When (001)-oriented polar orthorhombic ZrO₂ (space group Pca2_1) between short-circuited titanium-terminated TiN(111) electrodes (8 cation planes thick, rock-salt TiN strained to fit the film, abrupt single-domain model, polarization counted from cubic fluorite, with 1/2 O removed for each outermost cation at its top interface, polarized away from the top interface) is calculated with PBEsol on r2SCAN+rVV10 geometries (remark: the same calculation in HSE06 missed its lab check), the electron Schottky barrier height with polarization pointing away from the interface is 0.69 eV, the electron injection barrier at the electrode to which the polarization points is 0.54 eV, the hole barrier Φh at the interface with negative bound polarization charge is 3.19 eV and the hole injection barrier at the electrode to which the polarization points is 3.34 eV.